{"formula": "low-density a-InGaZnO4 (ρ = 5.53 g/cm³)", "case": "Ga atom (bonded to 4 O; 3.82 Å from the defect) at an O vacancy holding two H (charge +2; as one H on metal and a hydroxyl; the missing O was bonded to 1 In, 1 Ga and 1 Zn; nearest metals Zn at 1.9 Å, In at 2.1 Å, Ga at 2.7 Å, Zn at 3.4 Å and Zn at 3.4 Å)", "xc": "DFT-r2SCAN", "remark": "such values missed their lab check; a learned potential made the glass", "C_Q (e²qQ/h) of ⁷¹Ga [MHz]": 18.1, "electric field gradient asymmetry parameter": 0.86}